Simulation summary

According to r2SCAN+U, Ca3Fe4Mo6O24 in P-1, triclinic has a total magnetic moment per atom of 0.38 μ_B/atom. At the r2SCAN level, Ta4Nb3Cr in P4/mmm, tetragonal shows a total magnetic moment per atom of 0.00 μ_B/atom. At the r2SCAN level, RhPt6Sb in P4/mmm shows a total magnetic moment per atom of 0.00 μ_B/atom. At the r2SCAN level, MoFe5Pt6 in Immm, orthorhombic shows a total magnetic moment per atom of 1.32 μ_B/atom. According to r2SCAN, VFeRh2 in P4/mmm, tetragonal has a total magnetic moment per atom of 0.59 μ_B/atom. According to r2SCAN, VCo4Ni2 in P1, triclinic has a total magnetic moment per atom of 0.84 μ_B/atom. According to r2SCAN+rVV10, Ba4AsSe3 in I4/mmm, tetragonal has a total magnetic moment per atom of 0.00 μ_B/atom. According to r2SCAN+rVV10, C5H3Ag2N2O5V in P-1, triclinic has a total magnetic moment per atom of 0.00 μ_B/atom. At the r2SCAN level, La2AgPdO6 in P-1, triclinic shows a total magnetic moment per atom of 0.10 μ_B/atom. At the r2SCAN level, K2Ni2NpSe4 in C2/m shows a total magnetic moment per atom of 0.11 μ_B/atom. At the r2SCAN level, FePt2 in Cmcm, orthorhombic shows a total magnetic moment per atom of 1.31 μ_B/atom. According to r2SCAN, Y8NiAu2 in C2/m, monoclinic has a total magnetic moment per atom of 0.00 μ_B/atom.